Computed values

Q: What does scalar-relativistic PBE0 give for an isolated neutral I–Ir atom pair (spin treatment: unrestricted, state: lowest found) (remark: unlike r2SCAN's)?
A: The net number of unpaired spins (0.4 Å apart) is 0.00.